- PbI₂ (0001)/rhombohedral Al₂O₃ (011̄2) interface, lattice match 2: r²SCAN+rVV10 with HSE06 band edges valence offset (film less substrate) 1.65 eV, conduction offset (film less substrate) -4.34 eV
- RuGa₂ (001) grown on rhombohedral Al₂O₃ (0001): r²SCAN+rVV10 work of separation 1.48 J/m², shortest distance across 2.48 Å, interface dipole 0.570 eV